DFT (r2SCAN) gives B1 O4 V1 in I4_1/amd, no. 141 (using the BTaO4 cell parameters) an average nearest-neighbour interatomic distance of 1.588 Å and an avg. NN distance at the V site (8 neighbors) of 2.047 Å. DFT (r2SCAN) predicts that As4 In4 S1 Zn1 in R3m, no. 160 (using the ZnIn4P4S cell parameters) has an average nearest-neighbour interatomic distance of 2.490 Å and an avg. NN distance at the As site (4 neighbors) of 2.538 Å. DFT (r2SCAN) gives Mg1 N3 O6 Rb1 in R3, no. 146 (using the CsMgN3O6 cell parameters) an average nearest-neighbour interatomic distance of 1.496 Å and an avg. NN distance at the Rb site (12 neighbors) of 3.117 Å. DFT (r2SCAN) gives Ba1 Ni3 O4 in Cmmm, no. 65 (using the BaCu3O4 cell parameters) an average nearest-neighbour interatomic distance of 1.993 Å and an avg. NN distance at the Ni site (4 neighbors) of 1.907 Å. DFT (r2SCAN) gives Al3 Ga1 S2 Te4 in P1, no. 1 (remark: doubtful: two programs disagree under PBEsol) an average nearest-neighbour interatomic distance of 2.382 Å and an average nearest-neighbor distance for gallium atoms of 2.230 Å. DFT (r2SCAN) predicts that Al4 Ir2 Ti1 in R-3m, no. 166 (using the Ir2CuAl4 cell parameters) has an average nearest-neighbour interatomic distance of 2.487 Å and an avg. NN distance at the Ti site (14 neighbors) of 2.773 Å. DFT (r2SCAN) gives Hf1 Mo2 N2 Ti1 in Pm, no. 6 (using the HfZr2TiN2 cell parameters) an average nearest-neighbour interatomic distance of 2.182 Å and an avg. NN distance at the Mo site (3 neighbors) of 2.216 Å. DFT (r2SCAN) gives As2 Cd1 Li2 Mg1 in P-4m2, no. 115 (using the Li2MgCdP2 cell parameters) an average nearest-neighbour interatomic distance of 2.602 Å and an avg. NN distance at the As site (8 neighbors) of 2.613 Å. DFT (r2SCAN) predicts that Br1 F2 Rb1 in P6_3/mmc, no. 194 ([0001], [1-100] shear strain component = +1.5%) has an average nearest-neighbour interatomic distance of 2.189 Å, a shortest Br–neighbor distance in the first coordination shell of 1.977 Å and a maximum first-shell bond length around bromine of 1.977 Å. DFT (r2SCAN) predicts that C2 Ga1 K1 O6 in R-3, no. 148 (using the KAlC2O6 cell parameters) has an average nearest-neighbour interatomic distance of 1.484 Å and an avg. NN distance at the Ga site (6 neighbors) of 1.958 Å. hybrid DFT (HSE06) predicts that C2 Sr1 in C2/c, no. 15 (using the BaC2 cell parameters) has an average nearest-neighbour interatomic distance of 1.791 Å and an avg. NN distance at the Sr site (8 neighbors) of 3.084 Å. hybrid DFT (HSE06) gives thortveitite-type In2Si2O7 (+2% strain along the [001] axis, no transverse cell relaxation) an average nearest-neighbour interatomic distance of 1.721 Å, a shortest O–neighbor distance in the first coordination shell of 1.615 Å and a maximum first-shell bond length around oxygen of 1.640 Å.